First-principles data

harmonic transition-state theory on r2SCAN+rVV10//rev-vdW-DF2 gives bond cleavage in SiF$_{3}$N(CH$_{3}$)$_{2}$* yielding N(CH$_{3}$)$_{2}$* and SiF$_{3}$* on a hexagonal MoSi$_{2}$(10$\bar{1}$1) surface terminated by Si atoms (remark: the same calculation in rev-vdW-DF2 missed its lab check on barriers; the saddle is mainly another motion than the bond's breaking) a log10 k$_{fwd}$ (s⁻¹) at 200 °C of 6.1, a log10 k$_{fwd}$ (s⁻¹) at 300 °C of 6.9, a log10 k$_{fwd}$ (s⁻¹) at 400 °C of 7.5, a common logarithm of the rate constant of the back reaction in s⁻¹ per site, at 300 °C and unit coverages of 2.4 and a base-10 logarithm of the reactive sticking coefficient at 300 °C of -5.7.
ωB97X-D3(BJ) gives gaseous AlOF⁻ (doublet, anion of: fluorooxoaluminium) an Al–O distance of 1.638 Å, an Al–F distance of 1.713 Å and a θ(F–Al–O) of 131 deg.
ωB97M-V//r2SCAN+rVV10 predicts that the reaction O-AlEt2* → O-AlHEt* + CH2=CH2 (β-hydride elimination; following O-H* + AlEt3 → O-AlEt2* + C2H6; the grafted Al is bonded to one O and one OH of the surface) on α-cristobalite SiO2(101) with 4.9 single silanols per nm² (1.63 nm² cell) (remark: not checked against measurements) has an activation barrier of 2.20 eV and a barrier for the back reaction of the adsorbed products of 0.75 eV.
CCSD(T)//PBE0-D3(BJ) predicts that the gas-phase reaction W(CO)5(NCMe) → W(CO)4(NCMe) + CO (NCMe: acetonitrile) has a bond dissociation enthalpy at 298 K of 169.5 kJ/mol.
r2SCAN ΔSCF on HSE06 geometries predicts that a Si atom (bonded to 4 O at 1.55 to 1.76 Å; 2.3 Å from the defect's centre; 0.2 Å into the amorphous Al2O3 from the interface) at an O vacancy with added H (charge +3; 1.9 Å into the amorphous Al2O3 from the interface) in a stack of a-Al$_{2}$O$_{3}$ on a-SiO$_{2}$ (remark: atoms' shifts narrowly missed their lab check; one small model of the interface; includes a wider rearrangement of the stack; atoms move off their sites; the passivant doesn't stay bonded at the defect; the frozen core made Si's shifts 12% too large in test molecules; includes this model's interface dipole) has a ΔE$_{B}$(Si 2p) referenced to the average line position inside the a-SiO$_{2}$ layer without the defect of 1.48 eV.
LAK + Boltzmann transport with a constant mean free path gives Ba1 Pd2 Sb2 (#129) (after r2SCAN structural relaxation) (remark: not checked against measurements) a transverse orbital magnetoresistance ratio averaged over three axes for field times mean free path of 100 T nm of 4.0 %, a transverse orbital magnetoresistance ratio averaged over three axes for field times mean free path of 1000 T nm of 68 %, a longitudinal orbital magnetoresistance Δρ/ρ at Bℓ = 100 T nm, averaged over three axes of 2.0 % and a longitudinal orbital magnetoresistance Δρ/ρ at Bℓ = 1000 T nm, averaged over three axes of 21 %.
RPBE-D3(0) on r2SCAN+rVV10 geometries predicts that a single helium atom on a perfect, unsupported hexagonal SiO$_{2}$ double layer (remark: r2SCAN+rVV10 missed its lab check on the few such cases measured; partly strain, at r2SCAN+rVV10's lattice constant) has a permeation TS energy (gas-phase reference) of 0.116 eV, an energy difference between the permeation transition state and the physisorbed state of 0.152 eV and an activation energy E$_{a}$ from the in-pore minimum to the highest point of the crossing path of 0.155 eV.
r2SCAN predicts that polar orthorhombic (Pca21) Hf0.5Zr0.5O2 with Y on 6.25% of the cation sites, compensating vacancies on 1.56% of the O sites and uncompensated vacancies on 3.12% of the O sites (stress-free, one quasi-random Hf15Zr15Y2O61 cell, single domain, axis 1 the long one and 3 along the polarization as counted from fluorite) (remark: not checked against measurements) has a 33 component of the piezoelectric stress tensor e of -1.49 C/m2, a 31 component of the piezoelectric stress tensor e of -1.35 C/m2, a 32 component of the piezoelectric stress tensor e of -1.46 C/m2, a 15 component of the piezoelectric stress tensor e of -0.23 C/m2 and a 24 component of the piezoelectric stress tensor e of 0.61 C/m2.